We ran DFT-r2SCAN on MgNbIrZn (F-43m, cubic) and found that its ⟨q_Bader⟩(Mg) is 1.57 e, its ⟨q_Bader⟩(Nb) is 0.86 e, its ⟨q_Bader⟩(Ir) is -2.25 e and its ⟨q_Bader⟩(Zn) is -0.17 e.
We ran DFT-r2SCAN on RhNbO4 (P2/c, monoclinic) and found that its electron effective mass at 2° from [10−1] is 0.76 mₑ, its electron effective mass along [010] is 0.93 mₑ and its electron effective mass at 9° from [101] is 1.5 mₑ.
We ran DFT-r2SCAN on Y3RhIr2 (Cmmm) and found that its ⟨V_Bader⟩(Y) is 13.9 Å3, its ⟨V_Bader⟩(Rh) is 24.3 Å3 and its ⟨V_Bader⟩(Ir) is 26.8 Å3.
When CsAmTe2 (R-3m, rhombohedral) is calculated with r²SCAN+rVV10, the bare intraband plasma frequency ħω_p is 1.61 eV, the lowest of the three principal unscreened plasma energies is 0.55 eV, the energy of the lowest-lying plasmon is 9.25 eV, the solar absorptivity of the opaque material is 79 %, the visible transmittance T_vis at a film thickness of 10 nm is 72 % and the hyperbolic spectral bandwidth Δ(ħω) is 0.22 eV.
We ran r²SCAN+rVV10 on C12H12Br2N4O3 (P2_1, monoclinic) and found that its energy above the convex hull is 264 meV/atom, its cohesive energy is 4.81 eV per atom and its ρ_calc is 2.06 g cm⁻³.
When K4(H3AsO4)(HSO4)2(SO4) (P-1, triclinic) is calculated with r²SCAN shifted to the HSE06 gap, the index of refraction at 589 nm for light polarized 38° from the c-axis is 1.51, the real part of the refractive index at 589 nm with the electric field 37° off the a axis is 1.53 and the principal refractive index at 589 nm (8° from b) is 1.54.
When PtP2Br8 (C2/m, monoclinic) is calculated with r²SCAN+rVV10, the volume is 32.4 Å³ per atom.
We ran r²SCAN+rVV10 on ordered Cs0.5Rb0.5InBr4 (I-4, tetragonal) and found that its Cs 5p PDOS per atom integrated over occupied states is 6.0, its cesium 5p band centre (filled states only, valence band top at zero) is -6.21 eV, its Rb 4p PDOS per atom integrated over occupied states is 6.0, its rubidium 4p band centre (filled states only, valence band top at zero) is -8.97 eV, its In 5s PDOS per atom integrated over occupied states is 0.9 and its indium 5s band centre (filled states only, valence band top at zero) is -5.52 eV.
We ran DFT-r2SCAN on BiScRuO6 (P-31c, trigonal) and found that its magnetic moment is 0.24 μB/atom.
We ran DFT-r2SCAN on Y3Cu2In4 (C2/m, monoclinic) and found that its ρλ along the worst axis is 24.7 ×10⁻¹⁶ Ω m².
We ran DFT-r2SCAN on Nb14RhPd (Cmmm, orthorhombic) and found that its optical reflectivity R at 450 nm is 56 %, its optical reflectivity R at 550 nm is 65 %, its optical reflectivity R at 633 nm is 67 % and its optical reflectivity R at 650 nm is 67 %.
When HfZr2AuN (P4/mmm, tetragonal) is calculated with DFT-r2SCAN, the N(E_F) including spin-orbit coupling is 0.55 per eV per atom.
When Rb3Li2ZnF9 (P-3m1) is calculated with DFT-r2SCAN, the magnetic moment is 0.13 μB/atom.
When LiTiSi2O6 clinopyroxene (C2/c, monoclinic) is calculated with r²SCAN+U, the effective electron mass at 5° to the ab-plane normal is 11 mₑ, the electron effective mass along [010] is 14 mₑ and the electron effective mass along a direction 5° from [100] is 14 mₑ.
We ran DFT-r2SCAN on Fe2Pd6Ga (Fmmm) and found that its plasma energy is 5.12 eV, its square root of the mean-square Fermi velocity is 5.46 ×10⁵ m/s, its interconnect figure of merit ρλ is 13.1 ×10⁻¹⁶ Ω m², its minimum unscreened plasma frequency is 4.96 eV, its ω_p,max is 5.32 eV and its ρλ product along the best axis is 12.0 ×10⁻¹⁶ Ω m².
When Cs2Bi2Al2O7 (P-3m1, trigonal) is calculated with DFT-r2SCAN, the calculated min. direct gap (incl. SOC) is 3.87 eV.
When CsTl(BH4)2 (R-3m, rhombohedral) is calculated with r²SCAN shifted to the HSE06 gap, the static index of refraction (electronic only) is 1.69, the ε_∞ is 2.86, the 589 nm refractive index is 1.72, the long-wavelength refractive-index anisotropy is 0.013, the birefringence at 589 nm is 0.014 and the Abbe value is 32.
When Pr2Ni3Ge5 (Ibam) is calculated with DFT-r2SCAN, the ρλ along the worst axis is 37.9 ×10⁻¹⁶ Ω m².
We ran DFT-r2SCAN on La2RhAu (R-3m, rhombohedral) and found that its N(E_F) including spin-orbit coupling is 0.47 per eV per atom.
When FrLaMnTe3 (Cmcm, orthorhombic) is calculated with r²SCAN+rVV10, the La 5d PDOS per atom integrated over occupied states is 1.9, the La 4f PDOS per atom integrated over occupied states is 0.2, the lanthanum 4f band centre (filled states only, valence band top at zero) is -0.74 eV, the Mn 3d PDOS per atom integrated over occupied states is 5.4, the manganese 3d band centre (filled states only, valence band top at zero) is -2.80 eV and the Te 5s PDOS per atom integrated over occupied states is 1.8.
When ZrCo2RuB (P4/mmm) is calculated with DFT-r2SCAN, the B 2p PDOS per atom integrated over occupied states is 2.7 and the mean energy of the filled boron 2p states measured from the Fermi level is -4.73 eV.
We ran DFT-r2SCAN on SrCu2In5 (Immm) and found that its ⟨q_Bader⟩(Sr) is 1.40 e, its ⟨q_Bader⟩(Cu) is -0.49 e and its ⟨q_Bader⟩(In) is -0.08 e.
We ran r²SCAN + SOC on ThAg2P2 (P-3m1, trigonal) and found that its valence-band spin-splitting energy is 0.00 meV, its linear-in-k valence-band spin-splitting parameter is 0.00 eV Å, its SOC-induced conduction-band spin splitting is 0.00 meV and its conduction-band spin-splitting coefficient α is 0.00 eV Å.
When Ba2GeO4 (Pna21) is calculated with r²SCAN shifted to the HSE06 gap, the static index of refraction (electronic only) is 1.83, the ε_∞ is 3.34, the 589 nm refractive index is 1.85, the long-wavelength refractive-index anisotropy is 0.034, the birefringence at 589 nm is 0.036 and the Abbe value is 46. Experimentally, Ba2GeO4 (orthorhombic, Pnma) has a refractive index of 1.87 (at 589 nm, greatest principal value).